According to PBEsol on HSE06 geometries, an O vacancy with added H and F (charge +2; 0.6 Å into the amorphous InGaZnO4 from the interface; nearest its centre are F at 1.1 Å, Al at 1.8 Å and H at 2.1 Å) in a stack of amorphous Al₂O₃/amorphous InGaZnO₄ heterostructure (remark: atoms' shifts narrowly missed their lab check; one small model of the interface; includes a wider rearrangement of the stack; an unsure alignment) has an initial-state contribution to the defect-induced Al 2p binding-energy shift of an atom 1.8 Å from the defect's center of 0.92 eV, an initial-state contribution to the defect-induced O 1s binding-energy shift of an atom 2.3 Å from the defect's center of 0.49 eV, an initial-state contribution to the defect-induced Ga 2p binding-energy shift of an atom 2.3 Å from the defect's center of 0.54 eV, an initial-state contribution to the defect-induced O 1s binding-energy shift of an atom 2.4 Å from the defect's center of 0.38 eV, an initial-state contribution to the defect-induced O 1s binding-energy shift of an atom 2.6 Å from the defect's center of 0.34 eV and a defect-induced O 1s XPS binding energy shift in the initial-state approximation for the one atom of the lower-valued of 2 types located 2.7 Å from the center of the defect of 0.38 eV.
At the PBEsol on HSE06 geometries level, interstitial H (charge -1; 3.1 Å into the amorphous Al2O3 from the interface; nearest its centre are H at 0.0 Å, Al at 1.6 Å and O at 2.5 Å) in a stack of amorphous ZrO₂/amorphous Al₂O₃ heterostructure (remark: atoms' shifts narrowly missed their lab check; one small model of the interface; includes a wider rearrangement of the stack) shows an initial-state contribution to the defect-induced Al 2p binding-energy shift of an atom 1.6 Å from the defect's center of -0.72 eV, a defect-induced O 1s XPS binding energy shift in the initial-state approximation for the one atom of the lower-valued of 2 types located 2.5 Å from the center of the defect of -0.32 eV, a defect-induced chemical shift of the oxygen 1s binding energy (initial state, one atom, higher-valued of 2 environments at 2.5 Å from the defect centre) of -0.20 eV, a defect-induced chemical shift of the oxygen 1s binding energy (initial state, one atom, 3rd highest value among 3 environments at 2.6 Å from the defect centre) of -0.62 eV, a change in O 1s binding energy on introducing the defect (initial-state model, single-atom value, 2nd highest among 3 kinds of site 2.6 Å from the defect centre) of -0.28 eV and a defect-induced initial-state O 1s binding-energy shift for one atom 2.6 Å from the defect center (highest value among 3 site types at that distance) of 0.11 eV.
At the PBEsol on HSE06 geometries level, an O vacancy (charge +2; 4.2 Å into the amorphous Al2O3 from the interface; nearest its centre are Al at 1.9 Å, O at 2.0 Å and O at 2.1 Å) in a stack of amorphous HfO₂/amorphous Al₂O₃ heterostructure (remark: atoms' shifts narrowly missed their lab check; one small model of the interface; includes a wider rearrangement of the stack) shows an initial-state contribution to the defect-induced Al 2p binding-energy shift of an atom 3.2 Å from the defect's center of 0.40 eV, an initial-state contribution to the defect-induced O 1s binding-energy shift of an atom 3.2 Å from the defect's center of 0.17 eV, a defect-induced O 1s XPS binding energy shift in the initial-state approximation for the one atom of the lower-valued of 2 types located 3.4 Å from the center of the defect of -0.21 eV, a defect-induced chemical shift of the oxygen 1s binding energy (initial state, one atom, higher-valued of 2 environments at 3.4 Å from the defect centre) of 0.65 eV and an initial-state contribution to the defect-induced Al 2p binding-energy shift of an atom 3.5 Å from the defect's center of 0.33 eV.
According to PBEsol on HSE06 geometries, interstitial H (charge -1; 4.8 Å into the Al0.25Ga0.75As from the interface; nearest its centre are H at 0.0 Å, Al at 1.7 Å and Ga at 2.5 Å) in a stack of pseudomorphic Al0.25Ga0.75As on GaAs(001) (remark: atoms' shifts narrowly missed their lab check; one small model of the interface; the alloy is an ordered stand-in) has an initial-state contribution to the defect-induced Al 2p binding-energy shift of an atom 1.7 Å from the defect's center of -0.71 eV, an average initial-state Ga 2p BE shift due to the defect for 3 atoms 2.5 Å from its center of -0.35 eV, an average initial-state As 3d BE shift due to the defect for 3 atoms 2.8 Å from its center of -0.38 eV, an average initial-state As 3d BE shift due to the defect for 2 atoms 2.9 Å from its center of -0.22 eV, an initial-state contribution to the defect-induced As 3d binding-energy shift of an atom 3.0 Å from the defect's center of -0.22 eV and an initial-state contribution to the defect-induced As 3d binding-energy shift of an atom 4.5 Å from the defect's center of -0.36 eV.